First-principles data

compound, case, theory, remark, increase in resistance-area product over the clean boundary [fΩ m²], ASR (area-specific resistance) [fΩ m²], average electron reflection coefficient [%], Landauer conductance divided by cross-sectional area [×10¹⁵ S/m²]
C-decorated (001) Σ5 twist GB in BCC W, "interstitial, 1.99 solute atoms/nm²", PBEsol + SOC + Landauer transport, the same calculation in r2SCAN missed its lab check on pure metals' clean boundaries; may not be converged, -0.14, 2.11, 63.2, 0.2994